Calculated properties

Task: estimate the GGA-PBEsol result for a Si-for-Zn substitution (Si_{Zn}) in zinc-blende ZnSe [F-43m] (charge +2).
Answer: Si–Se distance to the 4 nearest Se neighbors 2.33 Å and Si–Se stretching force constant for the 4 nearest Se neighbors 6.6 eV/Å²